First-principles data

r2SCAN run on FeB2 [Pnma] finished: elastic stiffness constant C44 = 298 GPa, elastic stiffness constant C55 = 224 GPa, elastic stiffness constant C66 = 243 GPa